DFT results

anation of [RhCl2(H2O)4]⁺ by Cl⁻ to yield [RhCl3(H2O)3] and H2O in aqueous medium | r2SCAN-D4/SMD//B3LYP-D4 with no outer waters (remark: the same calculation in ωB97M-V/SMD missed its lab check; the method's mean absolute error on like measurements is 10.1 log units) | log10 K_assoc at T = 25 °C 11.2